{"formula": "*CH3OH → *CH2OH + *H on Mo(321) predosed with fluorine to 10.8 atoms nm⁻²", "case": "surface cell area 1.11 nm²", "xc": "harmonic transition-state theory on RPBE//rev-vdW-DF2", "log10 of the backward rate constant in s⁻¹ (300 °C, per site at unit coverages)": 7.9, "log10 of the reaction probability per collision from the gas (300 °C, if the layer doesn't block it)": -17.1}
{"formula": "GaN(10-10) with all top-layer Ga and N atoms singly terminated by OH and H, respectively", "case": "etch step *NH + HF(g) → F (on 1 Ga) + *NH-H (HF splitting its H-F bond), 0.99 nm² surface cell", "xc": "HSE06-D3(BJ)//r2SCAN+rVV10", "remark": "not checked against measurements", "activation barrier (from the adsorbed state) [eV]": 1.95, "transition-state energy (relative to the separated reactants) [eV]": 1.17, "reverse barrier [eV]": 0.33}
{"formula": "polar orthorhombic (Pca21) Hf0.25Zr0.75O2 with Mg on 6.25% of the cation sites and compensating vacancies on 3.12% of the O sites", "case": "0 GPa, Zr23Hf7Mg2O62 quasirandom supercell, single configuration", "xc": "HSE06", "mean static permittivity (at fixed strain)": 23.7, "static permittivity along the long axis a (at fixed strain)": 20.0, "static permittivity along b (at fixed strain)": 24.5, "static permittivity along the polar axis c (at fixed strain)": 26.8}
{"formula": "amorphous indium gallium zinc oxide with an atomic ratio of In:Ga:Zn = 2:1:3", "case": "In atom (bonded to 5 O; 3.55 Å from the defect) at interstitial H (charge -1; as H on metal; nearest metals In at 1.9 Å, In at 2.5 Å, In at 2.5 Å, Zn at 2.5 Å and Ga at 2.7 Å)", "xc": "r²SCAN", "remark": "not checked against measurements; a learned potential made the glass; usually not the lowest form at this charge; without the cell's charged background, about 0.2 eV higher per unit of positive charge; with the core hole its sign may differ", "initial-state In 1s binding-energy shift (relative to its element's mean in the defect-free film) [eV]": -0.29, "initial-state In 1s binding-energy shift (relative to the same atom without the defect) [eV]": -0.17}
{"formula": "cubic BAs", "sg": "F-43m", "case": "C on As's site next to Si on B's site, in its lowest form at each charge", "xc": "HSE06", "remark": "not checked against measurements", "change in formation energy at a hydrostatic volume change of -1.5% (charge 0) [meV]": -68, "change in formation energy at a hydrostatic volume change of +1.5% (charge 0) [meV]": 65, "change in formation energy at -2% biaxial strain in the (001) plane in the most favourable orientation (charge 0) [meV]": -146, "change in formation energy at +2% biaxial strain in the (001) plane in the most favourable orientation (charge 0) [meV]": 125, "change in formation energy at -1% strain under uniaxial stress along [110] in the most favourable orientation (charge 0) [meV]": -40, "change in formation energy at +1% strain under uniaxial stress along [110] in the most favourable orientation (charge 0) [meV]": 26}
{"formula": "bare ZnS(110) of the F4̄3m zinc-blende polymorph", "case": "etch step NF3(g) → F (on 1 Zn) + NF2 (on 1 S) (NF3 breaking its N-F bond), 1.22 nm² surface cell", "xc": "r2SCAN+rVV10", "remark": "not checked against measurements", "adsorption energy before reaction (negative if bound) [eV]": -0.29, "reaction energy (from the separated reactants to the product) [eV]": -0.32}
{"formula": "purple gold", "sg": "No. 225", "case": "Os solute, chemical potentials bounded by the elemental phases or spontaneous vacancy formation, competing compounds not considered", "xc": "RPBE on r2SCAN geometries", "remark": "the same calculation in r2SCAN missed its lab check", "equilibrium activation energy of diffusion by Al vacancies, from its most stable site (Au-rich) [eV]": 3.37, "equilibrium activation energy of diffusion by Al vacancies, from its most stable site (Al-rich) [eV]": 5.88}
{"formula": "interstitial O near the monoclinic HfO2(001)/amorphous SiO2 interface", "case": "6.3 Å into the monoclinic HfO2 from interface 1, bonded to 3 Hf + 1 O at charge +2, bonded to 3 Hf at charge -2", "xc": "TASK", "remark": "one site in one model; the same calculation in HSE06 missed its lab check", "transition level above valence band of monoclinic HfO2 (+2/0) [eV]": 0.60}
{"formula": "hexagonal La2O3", "sg": "P-3m1", "case": "Sc on La's site, net spin 1 μB at charge +1 and 0 μB at charge 0", "xc": "HISS + one-dimensional multiphonon theory with HSE06 coupling", "remark": "the host also self-traps holes; such values missed their lab check badly, and real capture can be far faster", "direct multiphonon capture cross-section at 300 K (hole capture at charge 0) [cm²]": 7.3e-15}
{"formula": "a single W adatom at a B step (with a triangular microfacet) of Cu(111)", "xc": "RPBE", "remark": "the same calculation in r2SCAN+rVV10 missed its lab check on barriers; the adatom is metastable, as it's lower once it enters or rearranges the surface; functionals disagree on its spin", "hopping barrier on the upper terrace [eV]": 0.029, "hopping barrier along the step's foot [eV]": 0.275, "barrier for descending the step by a hop, from its upper edge [eV]": 0.682, "Ehrlich-Schwoebel barrier by a hop (descent saddle less terrace saddle) [eV]": 0.601, "barrier for descending the step by exchange, from its upper edge [eV]": 0.001, "Ehrlich-Schwoebel barrier by exchange (descent saddle less terrace saddle) [eV]": -0.080}
{"formula": "Ga2O3 with an amorphous structure", "case": "nearest metal to an H on metal at an O vacancy holding one H (charge +1)", "xc": "r2SCAN ΔSCF", "remark": "not checked against measurements; a learned potential made the glass; some sites include a lasting rearrangement of the glass", "scatter (1σ) of the core-level Ga 2p binding-energy shift (over 24 sites where that is Ga) [eV]": 0.22}
{"formula": "aluminum nitride", "case": "(Ti_Al + O_N) complex, charge +1, spin 1/2, about Cs symmetry, nucleus: Al with 4 N at 1.87 to 1.91 Å, 2.98 Å from the atom with the most spin, mean of 2 alike", "xc": "PBEsol on HSE06 geometries", "remark": "the isotropic part lacks core polarization", "isotropic ²⁷Al hyperfine coupling a [MHz]": 4.33, "axial ²⁷Al hyperfine coupling b (A∥ = a + 2b) [MHz]": 0.61}